Calculated properties

Within TM, Au3HfPdSc (Imm2) is found to have a computed band gap of 0.00 eV.
Within TASK, InScSe2 (P6_3/mmc) is found to have a computed band gap of 0.97 eV.
Se3Sn2Sr (Immm) was studied in PBEsol, where its computed band gap equals 0.49 eV.
Within HSE06, ordered In0.5Ga0.5As0.25Sb0.75 (Pmm2) (-2% biaxial strain in the (100) plane) is found to have a computed band gap of 0.30 eV.
Experimentally, unstrained Pt (Fm-3m) has a band gap of 0 eV (a metal, no gap). Pt (Fm-3m) (+3% uniaxial strain along [001]) was studied in HISS, where its computed band gap equals 0.00 eV.
BaPPd (P6_3/mmc) was studied in HSE06, where its computed band gap equals 0.00 eV.
Within HSEsol, Nb3Ti (P4/nmm) is found to have a computed band gap of 0.00 eV.
Within DD-r²SCANH, ordered MgGa1.5Al0.5O4 (R3m) (-2.25% biaxial strain in the (0001) plane) is found to have a computed band gap of 6.84 eV.
BeHg2Te3 (Cmc2_1) was studied in r2SCAN, where its computed band gap equals 0.77 eV.
AgPt3 (P4/mmm) was studied in HSE06, where its computed band gap equals 0.00 eV.
Within HISS+SOC, CdSe2Sn (P6_3mc) (on the lattice of SnZnSe2) is found to have a computed band gap of 0.82 eV.
Within r²SCAN+SOC, PdPt2Sn (P4/mmm) is found to have a computed band gap of 0.00 eV.
Mg6S5 (C2/m) was studied in HISS, where its computed band gap equals 1.90 eV.
Within r2SCAN, Cd2Mg2STe2Se (Amm2) is found to have a computed band gap of 1.61 eV.
Within r2SCAN, ordered Hg0.5Zn0.5S0.25Te0.5Se0.25 (Pm) is found to have a computed band gap of 0.00 eV.
HfMn3Ti2V6 (Immm) (-2.4% biaxial strain in the (001) plane) was studied in r²SCAN+rVV10+SOC, where its computed band gap equals 0.00 eV.
BaLa3Pd (I4mm) was studied in HSE06, where its computed band gap equals 0.00 eV.
Within SCAN+rVV10, AlGa3NSb3 (Pmm2) is found to have a computed band gap of 0.00 eV.
Na2PdO2 (Cmc21) was studied in r²SCAN0, where its computed band gap equals 4.51 eV.
Bi6S2Se2Te5 (C2/m) was studied in OFR2, where its computed band gap equals 0.65 eV.
Within PBEsol, In2IrLa (Cmcm) is found to have a computed band gap of 0.00 eV.
AgTi (P-6m2) was studied in HSE12, where its computed band gap equals 0.00 eV.
Within HSE06, CFO3Rb2Tl (P2_1/m) is found to have a computed band gap of 4.96 eV.
Within HSE06, ordered ZrCuAgIn0.5Al0.5 (P-4m2) is found to have a computed band gap of 0.00 eV.